First-principles data

| crystal | symmetry | case | functional | remark | result |
|---|---|---|---|---|---|
| SiO₂ (amorphous, OH coverage 4.1 nm⁻²) | - | reaction O-H* + InMe3 → O-InMe2* + CH4 (first ligand exchange), in-plane supercell area of 1.45 nm² | r²SCAN+rVV10 | not checked against measurements; one patch of a glass that a learned potential made | adsorption energy before reaction (negative if bound) -0.84 eV; reaction energy (from the separated reactants to the separated products) -1.94 eV; reaction energy (from the separated reactants to the adsorbed products, before desorption) -2.04 eV; desorption energy of the gaseous product 0.10 eV |
| Ir(111)-(2×2) with 0.25 ML of O in fcc sites | - | C atom (in C6H5CoO; bonded to H, 2 C and Co; one of 5 alike) of reacted CoCp(CO)2 (split into C6H5CoO (on Ir) and CO (on Ir)), at a coverage of 0.98/nm² | r²SCAN ΔSCF on r²SCAN+rVV10 geometries | not checked against measurements; other products may be lower | core-level C 1s binding-energy shift (relative to C bonded to H, 2 C and Co in gaseous CoCp(CO)2, after adding the adsorbate-free surface's work function) -1.04 eV; initial-state part of the C 1s shift (relative to C bonded to H, 2 C and Co in gaseous CoCp(CO)2, after adding the adsorbate-free surface's work function) 1.19 eV; final-state (screening) part of the C 1s shift (relative to C bonded to H, 2 C and Co in gaseous CoCp(CO)2, after adding the adsorbate-free surface's work function) -2.23 eV |
| the reaction AlH2Br* → AlHBr* + H* on Al-terminated γ-TiAl(110) | - | - | harmonic transition-state theory on r²SCAN+rVV10//rev-vdW-DF2 | the same calculation in rev-vdW-DF2 missed its lab check on barriers; a bond is so stretched that an adsorbate may be little more than its pieces; the slab's lower magnetic state isn't used | log10 of the forward rate constant in s⁻¹ (200 °C) 11.6; log10 of the forward rate constant in s⁻¹ (300 °C) 11.8; log10 of the forward rate constant in s⁻¹ (400 °C) 12.0 |
| O vacancy near the interface of a-Al₂O₃ on In₂O₃(001) in the bixbyite (Ia-3) structure | - | 2.4 Å into the bixbyite In2O3 from interface 1, at a site bonded to 4 In | HSE06 | one site in one model; one charge is only metastable; this method missed its lab check; includes rebonding | mass-weighted displacement ΔQ between the charge states (+2/0) 11.5 amu^½ Å |
| Sr-site-substituted SrTiO₃ in the perovskite structure (4 Ba per 8 f.u.) | - | one quasi-random cell, (001) film at +3% biaxial strain, space group Ama2 | r²SCAN+rVV10 | not checked against measurements; for one orientation of the dopants | largest displacement of O from its ideal site 0.11 Å |
| B1 MgO with 5 substitutional Be on the Mg sublattice per 16-formula-unit supercell | - | zero-stress geometry in P1, lowest-energy atomic arrangement found, axes chosen so that a_pc ≤ b_pc ≤ c_pc | PBEsol | the same calculation in r2SCAN+rVV10 missed its lab check; the rock-salt cell is probably only metastable | soft-mode frequency along a 402 cm-1; soft-mode frequency along b 378 cm-1; soft-mode frequency along c 424 cm-1; soft-mode share of the ionic permittivity along a 0.12; soft-mode share of the ionic permittivity along b 0.12; soft-mode share of the ionic permittivity along c 0.11 |
| hydrogen interstitial (H_i) in a-In-Ga-Zn-O with In:Ga:Zn = 1:4:1 | - | - | DD-PBE0 | a learned potential made the glass; not checked against measurements; some of its traps are shallow in r2SCAN, and may ionise in a larger cell | standard deviation over sites of the energy as a hydroxyl beside two trapped electrons less that as a hydride (charge -1) 0.54 eV |
| rutile SnO2 | P42/mnm | Fe on Sn's site, charge 0, spin 2, about D2h symmetry, nucleus: Fe with 6 O at 1.91 to 2.06 Å, part of the defect and with the most spin | DD-PBE0 on HSE06 geometries | transition-metal guests' couplings missed their lab check; the orbital term is left out, and may be large | isotropic ⁵⁷Fe hyperfine coupling a -17.4 MHz; axial ⁵⁷Fe hyperfine coupling b (A∥ = a + 2b) 2.77 MHz |
| orthorhombic NiSi (nickel monosilicide) | Pnma, #62 | carbon atoms randomly occupying silicon lattice sites, Si-site fraction 6%, overall site fraction 3.1/100, no phonons, direction-averaged | PBEsol + Kubo-Greenwood | not checked against measurements | residual resistivity 25.3 μΩ cm; residual resistivity per defect concentration 8.1 μΩ cm per % of sites |
| cubic Si (elemental silicon) | Fd3̄m, #227 | substitutional Ti on the Si site at the interstitial-type Frank partial dislocation, Burgers vector 1/3⟨111⟩, line along ⟨110⟩, fault plane (111), core structure: 5/7 ring, with every atom fourfold, one defect per 15.4 Å of line | r2SCAN | this method missed its lab check | binding energy to the dislocation (positive if they attract, Fermi level 0.16 eV above the valence band) 1.85 eV; binding energy to the dislocation (positive if they attract, Fermi level 0.42 eV above the valence band) 1.85 eV |
| gas-phase dissociative electron attachment e⁻ + BH2(NHtBu) → BH2 + NHtBu⁻ | - | - | PBE0-D3(BJ)//ωB97X-D3(BJ) | not checked against measurements | thermochemical threshold energy at 0 K 5.12 eV |
| hexagonal Zr (zirconium) | P6₃/mmc, #194 | W dissolved | PBEsol on r²SCAN geometries | the same calculation in r2SCAN missed its lab check on differences between solutes | equilibrium activation energy of diffusion by vacancies, from its most stable site 2.79 eV |
| amorphous indium gallium oxide with an atomic In:Ga ratio of 1:1 | - | In atom (neighbours O at 2.14, 2.14, 2.16, 2.17, 2.23 and 2.28 Å; nearest metal In at 3.25 Å; 4.87 Å from the defect) at an O vacancy holding two H (charge +1; as H2; the missing O was bonded to 3 Ga; nearest metals Ga at 1.8 Å, Ga at 2.2 Å, Ga at 2.3 Å, Ga at 3.3 Å and In at 3.4 Å) | LAK on r²SCAN geometries | a learned potential made the glass; it may ionize in a larger cell; this form is never the stable one in HSE06 | net s spin on the atom (in its PAW sphere) 0.007 electrons; net p spin on the atom (in its PAW sphere) 0.004 electrons; net d spin on the atom (in its PAW sphere) 0.001 electrons |
| amorphous InGaZnO4 | - | O atom (bonded to 2 In, 1 Ga and 1 Zn; 3.04 Å from the defect) at an O vacancy holding two H (charge 0; as two H on metals; the missing O was bonded to 2 Ga and 1 Zn; nearest metals Ga at 1.7 Å, Ga at 1.9 Å, Zn at 2.0 Å, Zn at 3.8 Å and In at 3.9 Å) | r2SCAN | such values missed their lab check; a learned potential made the glass | quadrupole coupling C_Q of ¹⁷O 2.78 MHz; field-gradient asymmetry η 0.69 |
| V_O with added N near the a-Al₂O₃/a-InGaZn₄O₇ interface | - | 0.2 Å deep in a-InGaZn₄O₇, measured from interface 2 | HSE06 | one site in one model; this method missed its lab check | isotropic N-14 hyperfine coupling of the atom with the most spin (charge state 0) 26.7 MHz |
| gaseous YF3⁺ | - | doublet, cation of: yttrium trifluoride | ωB97X-D3(BJ) | - | zero-point energy 0.130 eV |
| the reaction Ta(N(CH3)2)3* → Ta(N(CH3)2)2* + N(CH3)2* on Al-terminated Al3Ta(110) | - | - | harmonic transition-state theory on optB88-vdW//rev-vdW-DF2 | the same calculation in rev-vdW-DF2 missed its lab check on barriers | log10 of the forward rate constant in s⁻¹ (200 °C) 2.8; log10 of the forward rate constant in s⁻¹ (300 °C) 4.6; log10 of the forward rate constant in s⁻¹ (400 °C) 5.9; log10 of the backward rate constant in s⁻¹ (300 °C, per site at unit coverages) 2.5 |
| monoclinic ordered Hf₀.₅Zr₀.₅O₂ | Pc, #7 | substitutional antimony on the hafnium site (Sb_Hf), polar orthorhombic phase, Hf and Zr in alternate (001) planes, charge -2, spin 1/2, about C1 symmetry, nucleus: O with 2 Zr at 2.11 to 2.16 Å, 1 Hf at 2.19 Å and 1 Sb at 2.36 Å, 5.43 Å from the atom with the most spin | HSE06 | this charge is never the stable one; a lower, rearranged state exists | isotropic ¹⁷O hyperfine coupling a -10.1 MHz; axial ¹⁷O hyperfine coupling b (A∥ = a + 2b) -0.61 MHz; quadrupole coupling eQVzz/h of ¹⁷O -0.84 MHz; field-gradient asymmetry η 0.34; net spin on the atom (in its Voronoi cell) 0.007 electrons; net s spin on the atom (in its PAW sphere) 0.001 electrons |
| a-SiO₂ (1 OH per 6 Si, Si₃₆O₇₅H₆ supercell) | - | reaction Si-OH + H2O → Si-OH + H2O of one molecule with one Si-OH bond, for a representative 1.6 Å bond between the Si under attack (bound to 4 O) and the leaving-group O (bound to 1 H and 1 Si, bond angle 126°) | transition-state theory on r²SCAN+rVV10 | not checked against measurements; the glass is a bond-switching model; other bonds change too; may be several orders of magnitude too high; includes the molecule's move from another atom, where it may react more easily; no tunnelling or back reaction | log10 of the rate constant in s⁻¹ (once the molecule is beside the bond, 25 °C) 0.6 |
| amorphous In-Ga-Zn-O (In:Ga:Zn = 1:3:2) | - | Zn atom (bonded to 3 O; 1.51 Å from the defect) at an O vacancy (charge 0; the missing O was bonded to 1 In, 1 Ga and 1 Zn; nearest metals Zn at 1.5 Å, Ga at 1.6 Å, In at 2.5 Å, Ga at 3.1 Å and Ga at 3.1 Å) | r2SCAN | such values missed their lab check; a learned potential made the glass; the sign means little, as η is near 1 | quadrupole coupling C_Q of ⁶⁷Zn 20.8 MHz; field-gradient asymmetry η 0.97 |
| gas-phase reaction RhCp(cod) + NH3 → Rh(NH2)(cod) + CpH | - | cod: 1,5-cyclooctadiene | transition-state theory on PBE0-D3(BJ) | not checked against measurements; the saddle lies below the separated products; the barrier from the reactants' complex may be much higher | log10 of the rate per molecule in s⁻¹ under 100 Pa of the co-reactant (200 °C) -14.2; log10 of the rate per molecule in s⁻¹ under 100 Pa of the co-reactant (300 °C) -11.3; log10 of the rate per molecule in s⁻¹ under 100 Pa of the co-reactant (400 °C) -9.3 |
| OH-terminated m-HfO₂(1̄11) (terminal OH: 2.3 nm⁻², bridging OH: 2.3 nm⁻²) | - | O atom (bonded to Ru; one of 2 alike) of intact adsorbed RuO4, at a coverage of 0.76/nm² | HSE06 ΔSCF on r²SCAN+rVV10 geometries | its lab check passed, but had no case like this; less sure, as electrons probably drifted into a level that the hole pulls down | core-level O 1s binding energy (from the vacuum level of the adsorbate-free surface, calibrated to one measured line) 536.41 eV; core-level O 1s binding-energy shift (relative to the substrate's own line) 1.21 eV |
| H₂O₂-mediated Ge–O bond scission in the GeO₂ model cluster GeF₃-OGe(OH)₃ in water without cleavage of the etchant's O–O bond | - | 3 additional explicit water molecules, 1 M etchant, associative mechanism | ωB97M-V/C-PCM//B3LYP-D4 | this method missed its lab check | Gibbs energy of the reactant complex relative to the separated reactants (25 °C) 33.7 kJ/mol; Gibbs energy of the first intermediate relative to the separated reactants (adduct, 25 °C) -2.9 kJ/mol; Gibbs energy of the second intermediate relative to the separated reactants (adduct, 25 °C) 1.2 kJ/mol; Gibbs energy of the third transition state relative to the separated reactants (Ge-O forms, 25 °C) -4.7 kJ/mol; Gibbs energy of the third intermediate relative to the separated reactants (adduct, 25 °C) -6.5 kJ/mol; Gibbs energy of the fourth intermediate relative to the separated reactants (adduct, 25 °C) -36.7 kJ/mol |
| isolated Ti⁰–Bi⁰ atom pair | - | lowest-lying state found, unrestricted orbitals | scalar-relativistic PBE0 | unlike r2SCAN's | net number of unpaired spins (2 Å apart) 1 |